La₃MgP₂N₆ (P3̄m1)
functional: r2SCAN meta-GGA
interband imaginary permittivity ε″ at 3 eV: 2.8
interband imaginary permittivity ε″ at 5 eV: 6.6

Ni10SnP3 (P-3m1)
functional: r2SCAN meta-GGA
interband imaginary permittivity ε″ at 0.5 eV: 88
interband imaginary permittivity ε″ at 0.75 eV: 66
interband imaginary permittivity ε″ at 1 eV: 45
interband imaginary permittivity ε″ at 1.25 eV: 32
interband imaginary permittivity ε″ at 1.5 eV: 26
interband imaginary permittivity ε″ at 2 eV: 17

MgRh₆Ge₃P (P6̄m2)
functional: r2SCAN meta-GGA
interband imaginary permittivity ε″ at 3 eV: 14
interband imaginary permittivity ε″ at 5 eV: 9.7

TiV₄Mo₃ (P4/mmm)
functional: r2SCAN meta-GGA
interband imaginary permittivity ε″ at 3 eV: 22
interband imaginary permittivity ε″ at 5 eV: 13

AcMgHgH (P4/nmm)
functional: r2SCAN meta-GGA
interband imaginary permittivity ε″ at 3 eV: 10
interband imaginary permittivity ε″ at 5 eV: 3.1

MnNiAs (F-43m)
functional: r2SCAN meta-GGA
interband imaginary permittivity ε″ at 3 eV: 13
interband imaginary permittivity ε″ at 5 eV: 9.0

Sc2ZrInO (P4/mmm)
functional: r2SCAN meta-GGA
interband imaginary permittivity ε″ at 0.5 eV: 36
interband imaginary permittivity ε″ at 0.75 eV: 25
interband imaginary permittivity ε″ at 1 eV: 22
interband imaginary permittivity ε″ at 1.25 eV: 19
interband imaginary permittivity ε″ at 1.5 eV: 19
interband imaginary permittivity ε″ at 2 eV: 22

Ta2Zn3Al (P63/mmc)
functional: r2SCAN meta-GGA
interband imaginary permittivity ε″ at 0.5 eV: 42
interband imaginary permittivity ε″ at 0.75 eV: 40
interband imaginary permittivity ε″ at 1 eV: 31
interband imaginary permittivity ε″ at 1.25 eV: 25
interband imaginary permittivity ε″ at 1.5 eV: 25
interband imaginary permittivity ε″ at 2 eV: 19

CaRhAs (I4₁md)
functional: r2SCAN meta-GGA
interband imaginary permittivity ε″ at 0.5 eV: 48
interband imaginary permittivity ε″ at 0.75 eV: 22
interband imaginary permittivity ε″ at 1 eV: 27
interband imaginary permittivity ε″ at 1.25 eV: 27
interband imaginary permittivity ε″ at 1.5 eV: 20
interband imaginary permittivity ε″ at 2 eV: 14

Hf2CuGa3 (Cm)
functional: r2SCAN meta-GGA
interband imaginary permittivity ε″ at 3 eV: 17
interband imaginary permittivity ε″ at 5 eV: 14

YAgAs₂ (I4/mmm)
functional: r2SCAN meta-GGA
interband imaginary permittivity ε″ at 0.5 eV: 14
interband imaginary permittivity ε″ at 0.75 eV: 8.7
interband imaginary permittivity ε″ at 1 eV: 11
interband imaginary permittivity ε″ at 1.25 eV: 10
interband imaginary permittivity ε″ at 1.5 eV: 10
interband imaginary permittivity ε″ at 2 eV: 13

CaNbGe (P4/nmm)
functional: r2SCAN meta-GGA
interband imaginary permittivity ε″ at 0.5 eV: 14
interband imaginary permittivity ε″ at 0.75 eV: 9.1
interband imaginary permittivity ε″ at 1 eV: 3.2
interband imaginary permittivity ε″ at 1.25 eV: 12
interband imaginary permittivity ε″ at 1.5 eV: 15
interband imaginary permittivity ε″ at 2 eV: 18

Ni9SnSb2 (P4/mmm)
functional: r2SCAN meta-GGA
interband imaginary permittivity ε″ at 3 eV: 8.7
interband imaginary permittivity ε″ at 5 eV: 9.0

LuPdZn (P6̄2m)
functional: r2SCAN meta-GGA
interband imaginary permittivity ε″ at 0.5 eV: 135
interband imaginary permittivity ε″ at 0.75 eV: 80
interband imaginary permittivity ε″ at 1 eV: 36
interband imaginary permittivity ε″ at 1.25 eV: 28
interband imaginary permittivity ε″ at 1.5 eV: 19
interband imaginary permittivity ε″ at 2 eV: 11

Ni₂Pd₂Zn₃ (R3̄m)
functional: r2SCAN meta-GGA
interband imaginary permittivity ε″ at 3 eV: 10
interband imaginary permittivity ε″ at 5 eV: 5.8

Mo3Pd2N (P4132)
functional: r2SCAN meta-GGA
interband imaginary permittivity ε″ at 3 eV: 24
interband imaginary permittivity ε″ at 5 eV: 10

BaPd₃Sb (Imma)
functional: r2SCAN meta-GGA
interband imaginary permittivity ε″ at 0.5 eV: 40
interband imaginary permittivity ε″ at 0.75 eV: 27
interband imaginary permittivity ε″ at 1 eV: 17
interband imaginary permittivity ε″ at 1.25 eV: 14
interband imaginary permittivity ε″ at 1.5 eV: 21
interband imaginary permittivity ε″ at 2 eV: 16

CaLa₂SbN (P4/mmm)
functional: r2SCAN+rVV10
interband imaginary permittivity ε″ at 0.5 eV: 27
interband imaginary permittivity ε″ at 0.75 eV: 21
interband imaginary permittivity ε″ at 1 eV: 11
interband imaginary permittivity ε″ at 1.25 eV: 9.1
interband imaginary permittivity ε″ at 1.5 eV: 6.0
interband imaginary permittivity ε″ at 2 eV: 2.2

Cs3Au2Br7 (I4/mmm)
functional: r2SCAN+rVV10
interband imaginary permittivity ε″ at 0.5 eV: 6.3
interband imaginary permittivity ε″ at 0.75 eV: 3.6
interband imaginary permittivity ε″ at 1 eV: 5.3
interband imaginary permittivity ε″ at 1.25 eV: 6.8
interband imaginary permittivity ε″ at 1.5 eV: 4.0
interband imaginary permittivity ε″ at 2 eV: 0.95

Ba4O3F (Pm-3m)
functional: r2SCAN meta-GGA
interband imaginary permittivity ε″ at 3 eV: 0.03
interband imaginary permittivity ε″ at 5 eV: 1.3

BaMgCu (P6̄2m)
functional: r2SCAN meta-GGA
interband imaginary permittivity ε″ at 3 eV: 6.8
interband imaginary permittivity ε″ at 5 eV: 2.5

Ta₂NbMn₃ (P4/mmm)
functional: r2SCAN meta-GGA
interband imaginary permittivity ε″ at 0.5 eV: 2.1
interband imaginary permittivity ε″ at 0.75 eV: 1.8
interband imaginary permittivity ε″ at 1 eV: 7.5
interband imaginary permittivity ε″ at 1.25 eV: 21
interband imaginary permittivity ε″ at 1.5 eV: 30
interband imaginary permittivity ε″ at 2 eV: 38

ordered TiTe₀.₅Se₁.₅ (Pm)
functional: r2SCAN+rVV10
interband imaginary permittivity ε″ at 3 eV: 7.7
interband imaginary permittivity ε″ at 5 eV: 6.3

Mg₃TaIr₄ (P4/mmm)
functional: r2SCAN meta-GGA
interband imaginary permittivity ε″ at 0.5 eV: 21
interband imaginary permittivity ε″ at 0.75 eV: 14
interband imaginary permittivity ε″ at 1 eV: 19
interband imaginary permittivity ε″ at 1.25 eV: 22
interband imaginary permittivity ε″ at 1.5 eV: 22
interband imaginary permittivity ε″ at 2 eV: 21